Calculated properties

DD-r2SCAN run on InGaZnO4 (P2/m), W on In's site next to a vacancy of Zn, with its cations ordered, on the In site with 6 O neighbours at a mean 2.19 Å, net spin 1 μB at charge +2 and 0 μB at charge +1 finished: (2+/+) thermodynamic transition level above the valence band edge = 1.07 eV, (2+/+) thermodynamic transition level below the conduction band edge = 3.01 eV